Computed values

InMnNb (P63/mmc); r2SCAN meta-GGA; lowest zone-centre optic mode frequency (negative when imaginary): 53.21 cm⁻¹